Simulation summary

- LaRhGa6 (P4/mmm), neutral Rh vacancy, 32-atom cell: r2SCAN meta-GGA density of states within about 0.4 eV of the Fermi level 0.319 states/eV per atom
- tetragonal NbPd5Zn (P4/mmm): r2SCAN meta-GGA density of states within about 0.4 eV of the Fermi level 0.234 states/eV per atom